Computed values

When AgCsTeBr (space group P4/nmm, No. 129) is calculated with r²SCAN+rVV10, the mass per unit volume is 5.22 g cm⁻³, the formation energy with respect to competing phases is 65 meV per atom, the cohesive energy is 2.98 eV atom⁻¹ and the DOS at the Fermi level is 0.19 per eV per atom. We ran r2SCAN on LiMgGa4 (space group P-6m2) and found that its mass per unit volume is 4.84 g cm⁻³, its formation energy with respect to competing phases is -14 meV per atom, its cohesive energy is 2.68 eV atom⁻¹ and its DOS at the Fermi level is 0.23 per eV per atom. We ran vdW-DF3-opt2 on BiAcI (space group Cmcm, No. 63) and found that its mass per unit volume is 8.08 g cm⁻³ and its DOS at the Fermi level is 0.14 per eV per atom. We ran r2SCAN on fcc PdH and found that its mass per unit volume is 10.34 g cm⁻³, its formation energy with respect to competing phases is 51 meV per atom, its cohesive energy is 3.28 eV atom⁻¹ and its DOS at the Fermi level is 0.22 per eV per atom. When PdH (Fm-3m) is measured, the cohesive energy is 3.29 eV per atom. When RaBa3Ta2O9 (space group P-3c1) is calculated with r²SCAN+rVV10, the mass per unit volume is 7.60 g cm⁻³, the formation energy with respect to competing phases is 14 meV per atom and the cohesive energy is 6.62 eV atom⁻¹. When AlSO2Cl3 (space group P-1, No. 2) is calculated with r²SCAN+D4, the mass per unit volume is 2.10 g cm⁻³ and the formation energy with respect to competing phases is 44 meV per atom. When Cr3Tl2RbO12 (space group C2/m, No. 12) is calculated with r2SCAN, the mass per unit volume is 4.53 g cm⁻³, the formation energy with respect to competing phases is -1 meV per atom and the cohesive energy is 4.38 eV atom⁻¹. When Tl2CuSe (space group P4/nmm, No. 129) is calculated with r2SCAN, the mass per unit volume is 9.14 g cm⁻³, the formation energy with respect to competing phases is 161 meV per atom, the cohesive energy is 2.82 eV atom⁻¹ and the DOS at the Fermi level is 0.31 per eV per atom.